Computed values

Li₂ScYSe₄ [P2/m] was studied in r2SCAN, where its volume equals 21.9 Å^3/atom.
Within r2SCAN, GaSc₂BP₄ [Pm] is found to have a ΔE_f of -0.65 eV/atom.
Within PBEsol, ordered Cd₀.₂Hg₀.₄Zn₀.₄S [I4̄m2] is found to have a ΔE_f of -0.52 eV/atom.
Within PBEsol, Ru₅Al [P6̄2m] is found to have a ρλ product along [001] of 8.420 10⁻¹⁶ Ω m².
Within HISS, MoAl₂ [Pmmn] is found to have a near-Fermi-level density of states (DOS, window half-width ≈ 0.2 eV) of 0.250 states/eV per atom.
Within AK13, SrZn₂O₃ [Immm] is found to have a theoretical electronic band gap of 2.44 eV.
Within r2SCAN, CsRbCaCl4 [I4mm] (+2.4% biaxial strain in the (001) plane, other dimensions held) is found to have a theoretical electronic band gap of 5.54 eV.
NiAs-type AlAs [P6₃/mmc] ((0001)-plane biaxial strain: -2.4%) was studied in SCAN (remark: doubtful), where its strain energy per atom equals 11.72 meV atom⁻¹.
Hf₃SSeTe₄ [P3m1] was studied in rev-vdW-DF2, where its ΔE_f equals -1.11 eV/atom.
Fr₂NbOF₅ [I4mm] was studied in DD-r²SCANH, where its theoretical electronic band gap equals 9.25 eV.
Within HSE06, NiAu2CuSn2 [Immm] (at 16 GPa) is found to have a volume of 15.9 Å^3/atom.
Within PBEsol, In2GeS [I-42d] is found to have a volume of 27.5 Å^3/atom.